Calculated properties

Q: What does CCSD(T)//ωB97X-D3(BJ) give for the gas-phase dissociative electron attachment e⁻ + ZrCp(NH2) → ZrCp⁻ + NH2 (remark: not checked against measurements)?
A: The thermochemical threshold E_th(0 K) is 3.62 eV.

Task: estimate the CCSD(T)//ωB97X-D3(BJ) result for the appearance of F⁺ from gaseous SrF2 under electron impact (co-products: SrF + 2 e⁻) (remark: not checked against measurements).
Answer: thermochemical threshold E_th(0 K) 23.20 eV

Task: estimate the ωB97M-V//ωB97X-D3(BJ) result for the gas-phase ion-pair formation e⁻ + PdCp(allyl) → PdCp⁺ + allyl⁻ + e⁻ (remark: not checked against measurements).
Answer: thermochemical threshold E_th(0 K) 9.28 eV

Q: What does CCSD(T)//ωB97X-D3(BJ) give for dissociative electron capture by gaseous HCO to give CO + H⁻ (remark: not checked against measurements)?
A: The thermochemical threshold E_th(0 K) is -0.13 eV.

Task: estimate the PBE0-D3(BJ)//ωB97X-D3(BJ) result for the gas-phase dissociative ionization e⁻ + LaCl2(NCO) → LaCl(NCO) + Cl⁺ + 2 e⁻ (remark: not checked against measurements).
Answer: thermochemical threshold E_th(0 K) 18.22 eV

Task: estimate the B2GP-PLYP-D3(BJ)//ωB97X-D3(BJ) result for the gas-phase dissociative electron attachment e⁻ + TeCl(NEtMe) → TeCl⁻ + NEtMe (remark: not checked against measurements).
Answer: thermochemical threshold E_th(0 K) -0.27 eV

Q: What does B2GP-PLYP-D3(BJ)//ωB97X-D3(BJ) give for the gas-phase dissociative ionization e⁻ + IrCp(CO)(PH3) → IrCp(PH3)⁺ + CO + 2 e⁻ (remark: not checked against measurements)?
A: The thermochemical threshold E_th(0 K) is 9.50 eV.

Q: What does B2GP-PLYP-D3(BJ)//ωB97X-D3(BJ) give for the gas-phase dissociative electron attachment e⁻ + tBu-amd → (CH3)3CNCNC(CH3)3⁻ (as loosely held pieces) + CH3 (parent molecule: the neutral radical of the N,N'-di-tert-butylacetamidinato ligand) (remark: not checked against measurements)?
A: The thermochemical threshold E_th(0 K) is 0.64 eV.

Task: estimate the ωB97M-V//ωB97X-D3(BJ) result for the gas-phase dissociative electron attachment e⁻ + ZnMe(NCO) → Zn(NCO) + CH3⁻ (remark: not checked against measurements).
Answer: thermochemical threshold E_th(0 K) 3.31 eV

Task: estimate the r²SCAN-D4//ωB97X-D3(BJ) result for dissociative electron attachment to gas-phase SnH2 yielding SnH⁻ + H (remark: not checked against measurements).
Answer: thermochemical threshold E_th(0 K) 1.20 eV

Task: estimate the B2GP-PLYP-D3(BJ)//ωB97X-D3(BJ) result for the gas-phase dissociative ionization e⁻ + Se(OEt) → Se⁺ + OEt + 2 e⁻ (remark: not checked against measurements; a structure keeps a stray imaginary mode).
Answer: thermochemical threshold E_th(0 K) 12.01 eV

Q: What does PBE0-D3(BJ)//ωB97X-D3(BJ) give for the gas-phase dissociative electron attachment e⁻ + PH2Br → PH2 + Br⁻ (remark: not checked against measurements)?
A: The thermochemical threshold E_th(0 K) is -0.52 eV.